Within r2SCAN meta-GGA, a Cu3 Ga8 Mo2(110) slab [I-43d] (Ga termination above CuGa<sub>2</sub>) is found to have a work function φ of 4.40 eV. Within r2SCAN meta-GGA, an Al3 Ba5 Ga2 Sn1(0001) slab [P-6m2] (half a plane of Ba termination above BaGa) is found to have a work function φ of 2.29 eV.